V_O–2H complex near the o-Hf0.5Zr0.5O2(100)/a-Al2O3 interface, 0.0 Å into the a-Al2O3 from interface 1 | HISS (remark: one site in one model; the passivant doesn't stay bonded at the defect; a nearby site is lower; a lower state of another sort isn't counted; its depth differs with its charge; the same calculation in HSE06 missed its lab check) | transition level above valence band of orthorhombic Hf0.5Zr0.5O2 (+4/+2): 3.47 eV
oxygen-vacancy–sulfur complex near the interface of o-Hf0.5Zr0.5O2(100) grown on a-SiO2, d = 0.3 Å from interface 1, in the o-Hf0.5Zr0.5O2 region | HISS (remark: one site in one model; the same calculation in HSE06 missed its lab check) | transition level above valence band of orthorhombic Hf0.5Zr0.5O2 (+2/0): 3.18 eV | transition level above valence band of orthorhombic Hf0.5Zr0.5O2 (0/-1): 6.01 eV